HSE06 predicts that C4Cl4 [P-1] has a calculated least direct gap of 3.39 eV. r2SCAN predicts that Cu3PdO4 [P2/c] has a largest altermagnetic splitting of 0.30 eV, a mean altermagnetic splitting of 0.059 eV and a lead of the best altermagnetic order over the best other of 5.8 meV per magnetic atom.